DFT results

## triclinic Ti2V8GeSi5 (#1), Vac(Ti)^0, relative to the pure elements, supercell of 32 atoms
PET-OMat-S (machine-learned potential) results
formation energy: 1.91 eV

## tetragonal TiTaCo2Al4 intermetallic (#99)
DFT-PBEsol results
formation energy: -0.34 eV per atom

## Mo5S3Se7 (Cm), sheet, 2 layers
DFT (LDA) results
remark: doubtful
ionization potential: 5.33 eV

## W2Al5 (P4/mbm), (100) surface, 13.7 Å film
DFT-PBEsol results
remark: doubtful
density of states within about 0.2 eV of the Fermi level: 0.553 states/eV per atom

## orthorhombic Si4Ge3Sn (#25), Ge(Sn)^0, 32 atoms per supercell
HSE06@PBE results
calculated widest gap near the Fermi level: 0.977 eV
calculated gap between filled and empty levels: 0.977 eV

## HfZrMo intermetallic, thin film exposing the (100) face, film thickness ~8 Å
DFT (LDA) results
calculated band gap: 0.00 eV

## Nb8Pt intermetallic, thin film exposing the (110) face, about 14 Å thick, with tantalum in place of the outermost niobium
vdW-DF-cx results
density of states within about 0.2 eV of the Fermi level: 0.954 states/eV per atom

## NaCl-type barium polonide(110) surface, 10.0 Å thick film
DFT-r2SCAN results
surface energy: 0.51 J/m²

## cubic strontium copper germanide (SrCuGe) (#198), (001)-oriented surface, 6.5 Å thick film
DFT-PBEsol results
calculated band gap: 0.00 eV

## lautite (CuAsS) (Pnma), N substituting for S, 1 in 8
PET-OMat-S (machine-learned potential) results
substitution energy: 1.83 eV

## orthorhombic lanthanum gallate, C(O) (site 1 of 2), sublattice concentration 1/24
DFT-PBEsol results
substitution energy: 8.36 eV

## rhombohedral sodium cadmium arsenide (Na4CdAs2) (#166), V(Na)^0 (10-fold site), 28 atoms per supercell
optPBE-vdW results
calculated widest gap near the Fermi level: 0.571 eV
calculated gap between filled and empty levels: 0.000 eV

## cubic Ti6ZnGa intermetallic (#200), Ge(Ga), sublattice concentration 1/4
DFT-HSE06 results
substitution energy: -0.47 eV

## monoclinic cesium gold cadmium oxide (Cs2AuCdO) (#11), (010)-oriented surface, 9.7 Å thick film
MVS results
ionization potential: 2.36 eV

## tetragonal scandium oxide (Sc2O) (#141), (100)-oriented surface, 10.9 Å thick film
DFT-r2SCAN results
surface energy: 1.28 J/m²

## B2NP (R3m), neutral B vacancy (site 1 of 4), 32-atom cell
DFT-r2SCAN results
remark: doubtful: the result may have an error that comes from the set-up or the analysis
mean outward shift of the defect site's first shell of neighbours: 0.160 Å